Calculated properties

GdCdAsO [P4/nmm] by HLE17 => net spin moment 1.75 Bohr magnetons per atom